Simulation summary

## Li2WO3(TeO3) (space group R3)
r2SCAN results
net magnetic moment μ: 0.00 Bohr magnetons per atom

## Na2NbVN4 (space group Pc)
r2SCAN results
net magnetic moment μ: 0.00 Bohr magnetons per atom

## ZrTe2 (space group P63mc)
r²SCAN+D4 results
net magnetic moment μ: 0.00 Bohr magnetons per atom

## Cs2S (space group P63/mmc)
r²SCAN+rVV10 results
net magnetic moment μ: 0.00 Bohr magnetons per atom

## ZnAl2S4 (space group Fd-3m)
r²SCAN+rVV10 results
net magnetic moment μ: 0.00 Bohr magnetons per atom

## Hg2SnF6 (space group P-1)
PBEsol results
net magnetic moment μ: 0.00 Bohr magnetons per atom

## Cs3TlCl4 (space group Fmm2)
r2SCAN results
net magnetic moment μ: 0.00 Bohr magnetons per atom

## TiRuRhIn (space group F-43m)
PBEsol results
net magnetic moment μ: 0.00 Bohr magnetons per atom

## PoO2 (space group Fm-3m)
r²SCAN+D4 results
net magnetic moment μ: 0.00 Bohr magnetons per atom

## Na3Ti2O2(PO4)2F (space group Fmm2)
r2SCAN results
net magnetic moment μ: 0.00 Bohr magnetons per atom

## L12 Cu3Al
PBEsol results
net magnetic moment μ: 0.00 Bohr magnetons per atom

## Ca2PdTiO6 (space group P21/m)
r2SCAN results
net magnetic moment μ: 0.00 Bohr magnetons per atom

## MgHg(CO3)2 (space group R-3)
r2SCAN results
net magnetic moment μ: 0.00 Bohr magnetons per atom

## antifluorite Rb2Se (space group Fm-3m)
r2SCAN results
net magnetic moment μ: 0.00 Bohr magnetons per atom

## Na5Pb2H (space group Immm)
r2SCAN results
net magnetic moment μ: 0.00 Bohr magnetons per atom

## SBr3Cl (space group Pc)
rev-vdW-DF2 results
net magnetic moment μ: 0.00 Bohr magnetons per atom

## ZrBeSiAs (space group P4/nmm)
r2SCAN results
net magnetic moment μ: 0.00 Bohr magnetons per atom

## CaHgC4 (space group P6/mmm)
r2SCAN results
net magnetic moment μ: 0.00 Bohr magnetons per atom

## Li2RhP2 (space group Cmc21)
r2SCAN results
net magnetic moment μ: 0.00 Bohr magnetons per atom

## Li2Si4O9 (space group P-1)
r²SCAN+rVV10 results
net magnetic moment μ: 0.00 Bohr magnetons per atom

## BaB4O7 (space group Ama2)
r2SCAN results
net magnetic moment μ: 0.00 Bohr magnetons per atom

## HgTe (space group Pm-3m)
r²SCAN+rVV10 results
net magnetic moment μ: 0.00 Bohr magnetons per atom

## Rb2TeI2Cl4 (space group P-1)
r²SCAN+rVV10 results
net magnetic moment μ: 0.00 Bohr magnetons per atom

## ScNiSn (space group Pnma)
PBEsol results
net magnetic moment μ: 0.00 Bohr magnetons per atom